cesium lithium copper fluoride Cs2LiCu3F12 in R-3m, no. 166
functional: r²SCAN+U
gain of a spin spiral over the lowest collinear order: 0.0 meV per magnetic atom
twist of the spin spiral: 0 ° per nm
angle from collinear of the spiral's nearest spins that turn: 0.00 °

copper chromium fluoride Cu3Cr2F17 in C2/m, no. 12
functional: r²SCAN+U+rVV10
largest atomic moment: 1.55 μB
magnetisation: 0.00 T
lead of parallel spins over the best other order: -99 meV per magnetic atom

Co4Sn5 in P-1
functional: DFT-r2SCAN
formation energy: 0.07 eV/atom

Y2Co3Al in R-3m
functional: DFT-r2SCAN
net magnetic moment: 0.66 μB/atom

strontium telluride SrTe in P6_3/mmc, no. 194
functional: DFT-r2SCAN
density: 4.68 g/cm³
energy above competing phases: 63 meV/atom
cohesive energy: 4.01 eV/atom
expt.: SrTe (Fm-3m): cohesive energy = 165 kcal/mol, or 3.58 eV per atom; SrTe (rock-salt, Fm-3m): density = 4.83 g/cm³

Co-Ga-Al compound CoGaAl in I4/mmm, no. 139
functional: the learned potential PET-OMATPES, at its own relaxed structure and not DFT's
volume in a learned potential, at its own relaxed structure: 14.68 Å³ per atom
formation energy in a learned potential, at its own relaxed structures: -0.261 eV per atom
energy above rivals in a learned potential, at its own relaxed structures: 118 meV per atom

beta-PbO
functional: r²SCAN+rVV10
density: 9.64 g/cm³
cohesive energy: 4.24 eV/atom
expt.: density = 9.641 g/cm³ (massicot, 300 K, X-ray cell volume), cohesive energy = 3.4134 eV per atom (yellow, 0 K)

silver scandium molybdenum oxide AgScMoO5 in I4/mmm, no. 139
functional: DFT-r2SCAN
density: 3.92 g/cm³
energy above competing phases: 232 meV/atom
cohesive energy: 5.44 eV/atom